Simulation summary

When an O atom (bonded to 1 In and 3 Zn at 1.96 to 2.25 Å) in a-InZnO (In:Zn = 1:5) (undefected host, quenched structure no. 3) is calculated with LAK on r2SCAN geometries (remark: such values missed their lab check; a learned potential made the glass), the quadrupole coupling C_Q of ¹⁷O is 2.10 MHz.

We ran ωB97M-V//ωB97X-D3(BJ) on the gas-phase dissociation YCl3(NMe3)⁺ (in loosely held pieces) → YCl3 + NMe3⁺ (remark: not checked against measurements) and found that its dissociation energy at 0 K is 0.48 eV.

When the gas-phase ligand exchange Cu(P(CH3)3)(acac) + BH3 → CuH(P(CH3)3) + BH2OC(CH3)(CHC(CH3)(O)) (acac: acetylacetonate) is calculated with ωB97M-V//ωB97X-D3(BJ) (remark: not checked against measurements), the activation enthalpy at 298 K (from separated reactants, singlet path) is 8.3 kJ/mol.

We ran r2SCAN+rVV10 on the reaction GeH3SiH3(g) + H* → GeH3* + SiH4(g) (exchange with a surface group; the molecule's Ge atom gives one of its own H atoms to the leaving group, and takes the surface's) at a surface Si atom on H-covered Si(110) (1.25 nm² cell) (remark: its k-points omit Γ, so the gap may be too wide) and found that its calculated gap of the thin slab with its surface states (before the step) is 2.07 eV and its calculated gap of the thin slab with its surface states (after the step, with any gaseous product gone) is 2.06 eV.